DFT results

r²SCAN+rVV10 with HSE06 band edges run on tungsten disilicide (101) on top of ZrCoBi(110) (remark: this method failed a lab check: a barrier's change between two metals on one substrate) finished: Schottky barrier Φ_n = 0.69 eV, Schottky barrier Φ_p = 0.60 eV
r²SCAN with HSE06 band edges run on V3Pd on indium phosphide (001) (remark: this method failed its lab check) finished: Schottky barrier Φ_n = 0.42 eV, Schottky barrier Φ_p = 0.92 eV
r²SCAN+rVV10 with HSE06 band edges run on zirconium monotelluride (10-11) on top of t-HfO2(100) (remark: this method failed a lab check: a barrier's change between two metals on one substrate) finished: Schottky barrier Φ_n = 1.42 eV, Schottky barrier Φ_p = 4.89 eV
r²SCAN with hybrid band edges run on La0.8Sr0.2O1.4 on top of gallium nitride (remark: a learned potential made the glass; this method failed a lab check: barrier for electrons) finished: conduction band offset (barrier for electrons) = 1.692 eV
r²SCAN with HSE06 band edges run on vanadium on O-terminated diamond(111) (remark: this method failed its lab check) finished: Schottky barrier Φ_n = 2.53 eV, Schottky barrier Φ_p = 2.76 eV
r²SCAN with HSE06 band edges run on Pt2Ga3 on AlGaSb2(110) (remark: this method failed its lab check) finished: Schottky barrier Φ_n = 0.51 eV, Schottky barrier Φ_p = 0.34 eV
r²SCAN with HSE06 band edges run on tungsten on germanium(110) finished: Schottky barrier Φ_n = 0.49 eV, Schottky barrier Φ_p = 0.16 eV [measured: W on Ge: Schottky barrier for electrons = 0.48 eV (300 K, n-type)]
r²SCAN+rVV10 with HSE06 band edges run on discandium carbide (0001) on top of Bi2MoO6(110) (remark: this method failed a lab check: a barrier's change between two metals on one substrate) finished: Schottky barrier Φ_n = 0.18 eV, Schottky barrier Φ_p = 2.86 eV
r²SCAN with hybrid band edges run on Zn0.6Al0.4O0.73N0.31 on top of 4H-SiC (remark: a learned potential made the glass; this method failed a lab check: barrier for electrons) finished: conduction band offset (barrier for electrons) = -0.806 eV
r²SCAN with HSE06 band edges run on LaRh3 on 6H-SiC(0001) (remark: this method failed its lab check) finished: Schottky barrier Φ_n = 1.41 eV, Schottky barrier Φ_p = 1.50 eV
r²SCAN+rVV10 with HSE06 band edges run on LiPb(11-20) on top of rhombohedral indium monoselenide (0001) (remark: this method failed a lab check: a barrier's change between two metals on one substrate) finished: Schottky barrier Φ_n = -0.33 eV, Schottky barrier Φ_p = 1.46 eV
r²SCAN with HSE06 band edges run on Ti2Pd on silicon(111) (remark: this method failed its lab check) finished: Schottky barrier Φ_n = 0.36 eV, Schottky barrier Φ_p = 0.76 eV
DFT (r2SCAN) run on Ti_Ni at the NiGe(101)/Ge(111) interface, 1.79×10¹⁴ atoms/cm² (remark: the Fermi level reaches a band edge; an idealized interface; this method failed its lab check) finished: n-type Schottky barrier height = 0.33 eV, SBH for holes = 0.03 eV
r²SCAN with HSE06 band edges run on diplatinum silicide on CdZnTe2(001) (remark: this method failed a lab check: a barrier's change between two contacts on one III–V crystal; this method failed a lab check: a barrier's change between two nitrides or other such compounds on Si or Ge) finished: Schottky barrier Φ_n = 0.81 eV, Schottky barrier Φ_p = 0.67 eV
r²SCAN with HSE06 band edges run on V3Rh on beryllium telluride (001) (remark: this method failed its lab check) finished: Schottky barrier Φ_n = 2.43 eV, Schottky barrier Φ_p = -0.02 eV
r²SCAN+rVV10 with HSE06 band edges run on Fm-3m Co2FeAl(110) on Fd-3m Si(110) (remark: this method failed a lab check: a barrier's change between two metals on one substrate) finished: Schottky barrier Φ_n = 0.49 eV, Schottky barrier Φ_p = 0.62 eV
hybrid DFT (HSE06) run on Au(001)/InP(001) interface with S on the P site, 1.43×10¹⁴ atoms/cm² (remark: a lone dopant may differ; an idealized interface; the same calculation in r2SCAN failed its lab check on Si and Ge) finished: n-type Schottky barrier height = 0.13 eV, SBH for holes = 1.22 eV
r²SCAN+rVV10 with HSE06 band edges run on yttrium phosphide (100) on top of rhombohedral molybdenum disulfide (0001) (remark: this method failed a lab check: a barrier's change between two metals on one substrate) finished: Schottky barrier Φ_n = 0.30 eV, Schottky barrier Φ_p = 1.11 eV
r²SCAN with HSE06 band edges run on dinickel boride on germanium(110) (remark: this method failed its lab check) finished: Schottky barrier Φ_n = 0.53 eV, Schottky barrier Φ_p = 0.13 eV
r²SCAN+rVV10 with HSE06 band edges run on Rh(001) on Ta3N5(110) (pseudobrookite structure) finished: Schottky barrier Φ_n = 0.74 eV
r²SCAN+rVV10 with HSE06 band edges run on monolayer MoS2 on PtTe (remark: this method failed a lab check: a barrier's change between two contacts, against spectra) finished: Schottky barrier Φ_n = 0.744 eV, Schottky barrier Φ_p = 1.334 eV
r²SCAN with hybrid band edges run on Zr0.6Ti0.4O1.22N0.52 on top of gallium nitride (remark: a learned potential made the glass; this method failed a lab check: barrier for electrons) finished: conduction band offset (barrier for electrons) = 0.39 eV
r²SCAN with HSE06 band edges run on nickel germanide on cadmium selenide (0001) (remark: this method failed a lab check: a barrier's change between two contacts on one III–V crystal; this method failed a lab check: a barrier's change between two nitrides or other such compounds on Si or Ge) finished: Schottky barrier Φ_n = -0.01 eV, Schottky barrier Φ_p = 1.43 eV
hybrid DFT (HSE06) run on Cl in an interstitial site at the interface between Er3Si5(0001) and the Si(111) substrate, 1.3×10¹⁴ atoms/cm² (remark: another sort of site lies lower; a lone dopant may differ; an idealized interface; the same calculation in r2SCAN failed its lab check) finished: n-type Schottky barrier height = 0.22 eV, SBH for holes = 0.93 eV
r²SCAN with hybrid band edges run on Sc0.9Si0.1O1.55 on top of germanium (remark: a learned potential made the glass; this method failed its lab check) finished: conduction band offset (barrier for electrons) = 2.88 eV, valence band offset (barrier for holes) = 2.667 eV
r²SCAN with HSE06 band edges run on ZrRh3 on AlGaN2(0001) (remark: this method failed its lab check) finished: Schottky barrier Φ_n = 2.13 eV, Schottky barrier Φ_p = 2.06 eV
r²SCAN with hybrid band edges run on Ga0.9Zr0.1O1.55 on top of gallium nitride (remark: a learned potential made the glass; this method failed a lab check: barrier for electrons) finished: conduction band offset (barrier for electrons) = 0.414 eV
r²SCAN+rVV10 with HSE06 band edges run on cubic tantalum nitride (100) on top of strontium hydride bromide (001) (remark: this method failed a lab check: a barrier's change between two metals on one substrate) finished: Schottky barrier Φ_n = 0.71 eV, Schottky barrier Φ_p = 4.07 eV
r²SCAN with HSE06 band edges run on Zr5Si3 on Si(110), with segregated B (remark: this method failed its lab check) finished: Schottky barrier Φ_n = 0.43 eV, Schottky barrier Φ_p = 0.69 eV
r²SCAN+rVV10 with HSE06 band edges run on ruthenium(0001)–strontium molybdate (001) interface finished: Schottky barrier Φ_n = 1.16 eV
r²SCAN+rVV10 with HSE06 band edges run on titanium(0001) contact to single-layer tin disulfide (remark: the sheet didn't stay whole; this method failed a lab check: a barrier's change between two contacts, against spectra) finished: Schottky barrier Φ_n = 1.103 eV, Schottky barrier Φ_p = 1.361 eV
r²SCAN+rVV10 with HSE06 band edges run on Gd2BiO2(001) on top of cubic zirconia(110) (remark: this method failed a lab check: a barrier's change between two metals on one substrate; 4f levels left out) finished: Schottky barrier Φ_n = 0.35 eV, Schottky barrier Φ_p = 4.64 eV